| Formula | Space group | System | Theory | Magnetization M [μ_B/atom] |
|---|---|---|---|---|
| Co-Cu-Al compound CoCuAl | P3m1, trigonal | (11-20) face, 5.3 Å thin film | PBE | 0.42 |
| Ni-Fe compound NiFe | - | (110)-oriented slab, ca. 10 Å thick, outermost iron exchanged for manganese | PBEsol | 1.82 |